DFT results

Q: What does r2SCAN+rVV10 give for layered hexagonal AlN alloyed with Y (16.7% of the cation sublattice), flat layers imposed (zero stress, one Al$_{40}$Y$_{8}$N$_{48}$ special quasirandom structure (SQS)) (remark: not checked against measurements)?
A: The energy relative to the wurtzite phase is 237.3 meV per formula unit.

Task: estimate the HSE06 on r2SCAN+rVV10 geometries result for sphalerite-structure Ga$_{0.75}$Sc$_{0.25}$N:Gd (16.7 at.% of cations) (zero stress, one Ga$_{28}$Sc$_{12}$Gd$_{8}$N$_{48}$ special quasirandom structure (SQS)) (remark: not checked against measurements).
Answer: energy relative to the wurtzite phase 77.5 meV per formula unit

Q: What does PBEsol give for (Mg, Zr) co-doped layered hexagonal GaN with 25% Mg and 25% Zr on the cation sites, layers held flat (zero stress, one Ga$_{24}$Mg$_{12}$Zr$_{12}$N$_{48}$ special quasirandom structure (SQS)) (remark: not checked against measurements)?
A: The energy relative to the wurtzite phase is 102.3 meV per formula unit.

Task: estimate the HSE06 on r2SCAN+rVV10 geometries result for layered hexagonal (held flat) GaN with Be on 12.5% of the cation sites and compensating vacancies on 4.17% of the N sites (stress-free, one quasi-random Ga42Be6N46 cell) (remark: not checked against measurements).
Answer: energy relative to the wurtzite phase 450.1 meV per formula unit

Task: estimate the LDA result for cubic rocksalt (B1) GaN doped with germanium on 18.8% of the cation sites, charge-balanced by vacancies on 6.25% of the cation sites (zero stress, one Ga$_{36}$Ge$_{9}$N$_{48}$ special quasirandom structure (SQS)) (remark: the same calculation in r2SCAN+rVV10 missed its lab check).
Answer: energy relative to the wurtzite phase 645.4 meV per formula unit

Q: What does LDA give for Zn-doped rocksalt GaN with 6.25% cation substitution and charge-compensating vacancies on 2.08% of the nitrogen sites (zero stress, one Ga$_{45}$Zn$_{3}$N$_{47}$ special quasirandom structure (SQS)) (remark: the same calculation in r2SCAN+rVV10 missed its lab check)?
A: The energy relative to the wurtzite phase is 791.4 meV per formula unit.

Task: estimate the r2SCAN result for cubic rocksalt (B1) AlN doped with germanium on 18.8% of the cation sites, charge-balanced by vacancies on 6.25% of the cation sites (zero stress, one Al$_{36}$Ge$_{9}$N$_{48}$ special quasirandom structure (SQS)) (remark: the same calculation in r2SCAN+rVV10 missed its lab check).
Answer: energy relative to the wurtzite phase 401.9 meV per formula unit

Task: estimate the PBEsol result for AlN:La (layered hexagonal, planarity enforced, 16.7% of cation sites, adjacent (0001) planes filled sequentially) (Al$_{40}$La$_{8}$N$_{48}$ supercell, zero stress) (remark: not checked against measurements).
Answer: energy relative to the wurtzite phase 332.3 meV per formula unit

Q: What does PBEsol give for sphalerite-structure GaN:La (25 at.% of cations) (zero stress, one Ga$_{36}$La$_{12}$N$_{48}$ special quasirandom structure (SQS)) (remark: not checked against measurements; sensitive to the k-mesh or electronic state)?
A: The energy relative to the wurtzite phase is 68.7 meV per formula unit.

Q: What does HSE06 on r2SCAN+rVV10 geometries give for rock salt AlN with Y on 8.33% of the cation sites (stress-free, one quasi-random Al44Y4N48 cell) (remark: the same calculation in r2SCAN+rVV10 missed its lab check)?
A: The energy relative to the wurtzite phase is 334.1 meV per formula unit.

Task: estimate the LDA result for Mg-Zr codoped zincblende AlN with 25% and 25% of the cations replaced, respectively (zero stress, one Al$_{24}$Mg$_{12}$Zr$_{12}$N$_{48}$ special quasirandom structure (SQS)) (remark: not checked against measurements).
Answer: energy relative to the wurtzite phase 101.7 meV per formula unit

Q: What does HSE06 on r2SCAN+rVV10 geometries give for sphalerite-structure GaN:Sc (25 at.% of cations) (zero stress, one Ga$_{36}$Sc$_{12}$N$_{48}$ special quasirandom structure (SQS)) (remark: not checked against measurements)?
A: The energy relative to the wurtzite phase is 65.6 meV per formula unit.

Q: What does r2SCAN+rVV10 give for Mg-Si codoped zincblende GaN with 4.17% and 4.17% of the cations replaced, respectively (zero stress, one Ga$_{44}$Mg$_{2}$Si$_{2}$N$_{48}$ special quasirandom structure (SQS)) (remark: not checked against measurements)?
A: The energy relative to the wurtzite phase is 21.2 meV per formula unit.

Task: estimate the LDA result for rock-salt Al$_{0.83}$Sc$_{0.17}$N doped with 12.5 at.% Y (cation basis) (zero stress, one Al$_{34}$Sc$_{8}$Y$_{6}$N$_{48}$ special quasirandom structure (SQS)) (remark: the same calculation in r2SCAN+rVV10 missed its lab check).
Answer: energy relative to the wurtzite phase 127.8 meV per formula unit

Q: What does LDA give for rock-salt Al$_{0.67}$Sc$_{0.33}$N doped with 4.17 at.% In (cation basis) (zero stress, one Al$_{30}$Sc$_{16}$In$_{2}$N$_{48}$ special quasirandom structure (SQS)) (remark: the same calculation in r2SCAN+rVV10 missed its lab check)?
A: The energy relative to the wurtzite phase is 43.4 meV per formula unit.

Task: estimate the PBEsol result for zinc-blende AlN co-doped with 8.33% Hf on the cation sublattice and 8.33% C on the anion sublattice (zero stress, one Al$_{44}$Hf$_{4}$C$_{4}$N$_{44}$ special quasirandom structure (SQS)) (remark: not checked against measurements).
Answer: energy relative to the wurtzite phase 70.8 meV per formula unit

Task: estimate the LDA result for h-BN-like GaN with 12.5% Zr and 4.17% compensating vacancies on the cation sublattice, constrained to be planar (zero stress, one Ga$_{40}$Zr$_{6}$N$_{48}$ special quasirandom structure (SQS)) (remark: not checked against measurements).
Answer: energy relative to the wurtzite phase 300.5 meV per formula unit

Task: estimate the r2SCAN+rVV10 result for layered hexagonal AlN alloyed with Er (16.7% of the cation sublattice), flat layers imposed (zero stress, one Al$_{40}$Er$_{8}$N$_{48}$ special quasirandom structure (SQS)) (remark: not checked against measurements).
Answer: energy relative to the wurtzite phase 230.8 meV per formula unit

Task: estimate the HSE06 on r2SCAN+rVV10 geometries result for rock salt ZnO with Li on 4.17% of the cation sites and Ga on 4.17% of the cation sites (stress-free, one quasi-random Zn44Li2Ga2O48 cell) (remark: the same calculation in r2SCAN+rVV10 missed its lab check).
Answer: energy relative to the wurtzite phase 241.1 meV per formula unit

Q: What does LDA give for zinc blende Al0.75Sc0.25N with Zn on 8.33% of the cation sites and O on 8.33% of the anion sites (stress-free, one quasi-random Al32Sc12Zn4N44O4 cell) (remark: not checked against measurements)?
A: The energy relative to the wurtzite phase is 92.0 meV per formula unit.

Task: estimate the r2SCAN+rVV10 result for cubic zinc-blende Al$_{0.67}$Sc$_{0.33}$N with Ti substituted on 12.5% of the cation sites and 4.17% of the cation sites left vacant for charge compensation (zero stress, one Al$_{24}$Sc$_{16}$Ti$_{6}$N$_{48}$ special quasirandom structure (SQS)) (remark: not checked against measurements).
Answer: energy relative to the wurtzite phase 150.4 meV per formula unit

Q: What does LDA give for layered hexagonal (held flat) AlN with Sc on 33.3% of the cation sites, with the dopants filling adjacent basal planes in turn (stress-free, Al32Sc16N48 cell) (remark: not checked against measurements)?
A: The energy relative to the wurtzite phase is 25.0 meV per formula unit.

Task: estimate the r2SCAN+rVV10 result for layered hexagonal (held flat) AlN with Sc on 8.33% of the cation sites (stress-free, one quasi-random Al44Sc4N48 cell) (remark: not checked against measurements).
Answer: energy relative to the wurtzite phase 173.9 meV per formula unit

Task: estimate the LDA result for sphalerite-structure Ga$_{0.75}$Sc$_{0.25}$N:Lu (2.08 at.% of cations) (zero stress, one Ga$_{35}$Sc$_{12}$LuN$_{48}$ special quasirandom structure (SQS)) (remark: not checked against measurements).
Answer: energy relative to the wurtzite phase 52.3 meV per formula unit

Task: estimate the LDA result for rock-salt Al$_{0.67}$Sc$_{0.33}$N doped with 4.17 at.% La (cation basis) (zero stress, one Al$_{30}$Sc$_{16}$La$_{2}$N$_{48}$ special quasirandom structure (SQS)) (remark: the same calculation in r2SCAN+rVV10 missed its lab check).
Answer: energy relative to the wurtzite phase 118.8 meV per formula unit

Task: estimate the r2SCAN+rVV10 result for cubic zinc-blende Al$_{0.75}$Sc$_{0.25}$N with Ti substituted on 18.8% of the cation sites and 6.25% of the cation sites left vacant for charge compensation (zero stress, one Al$_{24}$Sc$_{12}$Ti$_{9}$N$_{48}$ special quasirandom structure (SQS)) (remark: not checked against measurements).
Answer: energy relative to the wurtzite phase 123.5 meV per formula unit

Q: What does LDA give for rock-salt AlN doped with 41.7 at.% Sc (cation basis) (zero stress, one Al$_{28}$Sc$_{20}$N$_{48}$ special quasirandom structure (SQS)) (remark: the same calculation in r2SCAN+rVV10 missed its lab check)?
A: The energy relative to the wurtzite phase is -119.2 meV per formula unit.

Q: What does r2SCAN+rVV10 give for Na-Al codoped zincblende ZnO with 16.7% and 16.7% of the cations replaced, respectively (zero stress, one Zn$_{32}$Na$_{8}$Al$_{8}$O$_{48}$ special quasirandom structure (SQS)) (remark: not checked against measurements)?
A: The energy relative to the wurtzite phase is 2.6 meV per formula unit.

Q: What does r2SCAN+rVV10 give for layered hexagonal GaN (constrained planar) with 33.3% of the cations replaced by Sc in complete columns along the c axis (Ga$_{32}$Sc$_{16}$N$_{48}$ supercell, zero stress) (remark: not checked against measurements)?
A: The energy relative to the wurtzite phase is 211.7 meV per formula unit.

Task: estimate the HSE06 on r2SCAN+rVV10 geometries result for rock salt AlN with Zn on 12.5% of the cation sites and Si on 12.5% of the cation sites (stress-free, one quasi-random Al36Zn6Si6N48 cell) (remark: the same calculation in r2SCAN+rVV10 missed its lab check).
Answer: energy relative to the wurtzite phase 421.7 meV per formula unit

Task: estimate the r2SCAN+rVV10 result for rock salt AlN with Cr on 16.7% of the cation sites (stress-free, one quasi-random Al40Cr8N48 cell) (remark: this method missed its lab check; an electronic state is unsure).
Answer: energy relative to the wurtzite phase 29.1 meV per formula unit

Task: estimate the r2SCAN result for zinc blende GaN with Zn on 25% of the cation sites and Si on 25% of the cation sites (stress-free, one quasi-random Ga24Zn12Si12N48 cell) (remark: not checked against measurements).
Answer: energy relative to the wurtzite phase 0.0 meV per formula unit